DFT results

Within DFT-PBEsol, tetragonal TiCo₄Ge₆ in I4̄2m is found to have a formation enthalpy of -0.32 eV/atom.

Within RPA@r²SCAN, tetragonal ZrCd₂Sb in I4̄m2 (remark: doubtful: it includes the strain energy of another functional's geometry) is found to have a formation enthalpy of -0.24 eV/atom.

Within DFT-HSE06, monoclinic V₂Au in C2/m is found to have a formation enthalpy of -0.05 eV/atom.

monoclinic YSc₂AlN₄ in C2/m was studied in PET-OMat-S (machine-learned potential), where its formation enthalpy equals -1.59 eV/atom.

tetragonal ordered Cu₃Sn₀.₅Ge₀.₅ in P4/mmm was studied in vdW-DF (remark: doubtful: it includes the strain energy of another functional's geometry), where its formation enthalpy equals 0.18 eV/atom.

cubic Ba₄AsS₃ in Pm3̄m was studied in DFT-r2SCAN, where its formation enthalpy equals -2.03 eV/atom.

tetragonal Ta₂Pb in I4/mmm was studied in AM05, where its formation enthalpy equals 0.32 eV/atom.

Within DFT-PBEsol, orthorhombic Ag₂HfSe₃ in Cmc2₁ is found to have a formation enthalpy of -0.52 eV/atom.

Within SCAN, Heusler NbCo₂Al (remark: doubtful: it includes the strain energy of another functional's geometry) is found to have a formation enthalpy of -0.57 eV/atom.

Within DFT-PBEsol, MnSO4 in C2/c (remark: not the ground state) is found to have a formation enthalpy of -1.43 eV/atom. Experimentally, MnSO4 (Cmcm) has a formation enthalpy of -254.6 kcal/mol (298 K, evaluated from literature data).

Within DFT-HSE06, tetragonal RaCrS₂ in P4/nmm (ferromagnetic) (remark: doubtful: it includes the strain energy of another functional's geometry) is found to have a formation enthalpy of -1.59 eV/atom.

Within SCAN+rVV10, SrPd4O8 in R-3m (remark: doubtful: it includes the strain energy of another functional's geometry) is found to have a formation enthalpy of -0.96 eV/atom.